DFT results

## V_O with 2 added F near the m-HfO2(001)/a-SiO2 interface, z = 0.8 Å into m-HfO2, with z = 0 at interface 2
DFT-r2SCAN results
remark: one site in one model; not checked against measurements
total binding energy with respect to 2 isolated F atoms (positive = stable), with the charge state held at 0: 13.31 eV
binding energy (positive if bound) relative to 2 free F atoms (Fermi level at the CBM of monoclinic HfO2): 13.30 eV